DFT results

We ran DFT (PBE) on a (0 1 0) slab of orthorhombic Ga3PSb2 (space group No. 44) (12.7 Å slab) and found that its average nearest-neighbor distance is 2.488 angstrom, its film thickness t from the outermost nuclear positions is 11.04 angstrom and its minimum distance between any two atoms is 2.361 angstrom. When the (100) surface of Ga3As2Sb (space group I-4m2) (4.2 Å film) is calculated with DFT (PBE), the average nearest-neighbor distance is 2.480 angstrom, the film thickness t from the outermost nuclear positions is 3.422 angstrom and the minimum distance between any two atoms is 2.435 angstrom. We ran DFT (PBEsol) on a (1 0 0) slab of orthorhombic NbCo2SbS2 (space group No. 31) (7.2 Å slab) and found that its average nearest-neighbor distance is 2.246 angstrom, its film thickness t from the outermost nuclear positions is 6.405 angstrom and its minimum distance between any two atoms is 2.114 angstrom. We ran DFT (PBE) on a (1 0 0) slab of tetragonal CeNi2SiGe (space group No. 107) (4.1 Å slab) and found that its average nearest-neighbor distance is 2.372 angstrom, its film thickness t from the outermost nuclear positions is 3.047 angstrom and its minimum distance between any two atoms is 2.287 angstrom. When the (11-20) surface of In4AlP2As3 (space group R3m) (6.4 Å film) is calculated with DFT (PBE), the average nearest-neighbor distance is 2.549 angstrom, the film thickness t from the outermost nuclear positions is 4.938 angstrom and the minimum distance between any two atoms is 2.370 angstrom. We ran DFT (PBE) on a (11-20) slab of rhombohedral SrLi4CTe (space group No. 160) (8.5 Å slab) and found that its average nearest-neighbor distance is 2.336 angstrom, its film thickness t from the outermost nuclear positions is 7.376 angstrom and its minimum distance between any two atoms is 2.050 angstrom. When a (11-20) slab of hexagonal Ba2ScCAs (space group No. 187) (4.2 Å slab) is calculated with DFT (PBE), the average nearest-neighbor distance is 2.664 angstrom, the film thickness t from the outermost nuclear positions is 2.756 angstrom and the minimum distance between any two atoms is 2.120 angstrom. We ran r2SCAN meta-GGA on a (11-20) slab of rhombohedral Hg2STe (space group No. 160) (8.8 Å slab) and found that its average nearest-neighbor distance is 2.573 angstrom, its film thickness t from the outermost nuclear positions is 7.619 angstrom and its minimum distance between any two atoms is 2.484 angstrom. We ran rev-vdW-DF2 on a two-dimensional (2D) nanosheet of monoclinic WMoO6 (tungsten molybdenum oxide) (space group No. 6) (2L) and found that its average nearest-neighbor distance is 1.787 angstrom, its vertical height h between the lowest and highest atoms is 13.56 angstrom and its average interlayer distance d is 7.211 angstrom. We ran DFT (PBE) on the (110) surface of TiGeSi (space group F222) (6.4 Å film) and found that its average nearest-neighbor distance is 2.480 angstrom, its film thickness t from the outermost nuclear positions is 6.027 angstrom and its minimum distance between any two atoms is 2.434 angstrom. When the (11-20) surface of In3Al2P3As2 (space group R3m) (8.2 Å film) is calculated with DFT (PBEsol), the average nearest-neighbor distance is 2.443 angstrom, the film thickness t from the outermost nuclear positions is 7.164 angstrom and the minimum distance between any two atoms is 2.330 angstrom. When a (0 1 0) slab of orthorhombic Ta2O5 (tantalum oxide) (space group No. 65) (6.5 Å slab) is calculated with r2SCAN meta-GGA, the average nearest-neighbor distance is 1.927 angstrom, the film thickness t from the outermost nuclear positions is 4.527 angstrom and the minimum distance between any two atoms is 1.881 angstrom. We ran DFT (PBE) on a (1 1 0) slab of tetragonal intermetallic AuInSn (space group No. 107) (11.6 Å slab) and found that its average nearest-neighbor distance is 2.829 angstrom, its film thickness t from the outermost nuclear positions is 10.59 angstrom and its minimum distance between any two atoms is 2.757 angstrom. When a (0 1 0) slab of monoclinic AlGa3N4 (aluminum gallium nitride) (space group No. 8) (6.4 Å slab) is calculated with DFT (PBE), the average nearest-neighbor distance is 1.872 angstrom, the film thickness t from the outermost nuclear positions is 4.922 angstrom and the minimum distance between any two atoms is 1.801 angstrom. When a (1 0 0) slab of orthorhombic perovskite LaInO3 (11.9 Å slab) is calculated with DFT (PBEsol), the average nearest-neighbor distance is 2.173 angstrom, the film thickness t from the outermost nuclear positions is 10.62 angstrom and the minimum distance between any two atoms is 2.076 angstrom. When a (1 0 0) slab of orthorhombic AlGaN2 (aluminum gallium nitride) (space group No. 29) (5.5 Å slab) is calculated with DFT (PBE), the average nearest-neighbor distance is 1.820 angstrom, the film thickness t from the outermost nuclear positions is 3.612 angstrom and the minimum distance between any two atoms is 1.779 angstrom. When the (100) surface of MgCuO2 (space group Pmn21) (5.0 Å film) is calculated with DFT (PBEsol), the average nearest-neighbor distance is 1.878 angstrom, the film thickness t from the outermost nuclear positions is 3.341 angstrom and the minimum distance between any two atoms is 1.831 angstrom. When the (010) surface of CoNiGeSi (space group Pmc21) (11.8 Å film) is calculated with DFT (PBE), the average nearest-neighbor distance is 2.289 angstrom, the film thickness t from the outermost nuclear positions is 10.47 angstrom and the minimum distance between any two atoms is 2.238 angstrom. We ran DFT (PBEsol) on the (10-10) surface of NiAs-type NiTe (space group P63/mmc) (10.3 Å film) and found that its average nearest-neighbor distance is 2.564 angstrom, its film thickness t from the outermost nuclear positions is 8.992 angstrom and its minimum distance between any two atoms is 2.517 angstrom. We ran DFT (PBEsol) on a (0001) slab of rhombohedral Zr3C2 (zirconium carbide) (space group No. 167) (5.4 Å slab) and found that its average nearest-neighbor distance is 2.018 angstrom, its film thickness t from the outermost nuclear positions is 2.596 angstrom and its minimum distance between any two atoms is 1.481 angstrom. We ran DFT (PBE) on a (110) film of NaLaO2 (about 8 Å thick, with Lu for the outermost La) and found that its average nearest-neighbor distance is 2.233 angstrom, its vertical height h between the lowest and highest atoms is 6.629 angstrom and its distance from a substituent to the closest unsubstituted atom of the slab is 2.104 angstrom. We ran DFT (PBEsol) on a (1 0 0) slab of rutile-type SiO2 (14.7 Å slab) and found that its average nearest-neighbor distance is 1.757 angstrom, its film thickness t from the outermost nuclear positions is 14.45 angstrom and its minimum distance between any two atoms is 1.701 angstrom. When a (1 0 0) slab of tetragonal TiVO4 (titanium vanadium oxide) (space group No. 113) (6.9 Å slab) is calculated with DFT (PBE), the average nearest-neighbor distance is 1.836 angstrom, the film thickness t from the outermost nuclear positions is 6.542 angstrom and the minimum distance between any two atoms is 1.750 angstrom. We ran DFT (PBEsol) on a (1 0 0) slab of tetragonal Fe2ZrSi2 (iron zirconium silicide) (space group No. 139) (7.6 Å slab) (remark: doubtful) and found that its average nearest-neighbor distance is 2.348 angstrom, its film thickness t from the outermost nuclear positions is 5.923 angstrom and its minimum distance between any two atoms is 2.194 angstrom.